Computed values

At the PET-OMat-S (machine-learned potential) level, ordered ZnSe₀.₅Te₀.₅ [Pm, No. 6] shows a relative energy vs. the Pm ordering with 56% heteroatomic pairs of 4.069 meV/atom.
At the r2SCAN+D3(BJ) level, ordered GaP₀.₅As₀.₅ [Pm, No. 6] (Pm order with 44% unlike pairs) (remark: doubtful: it includes the strain energy of another functional's geometry) shows a relative energy vs. the Pm ordering with 56% heteroatomic pairs of 2.692 meV/atom.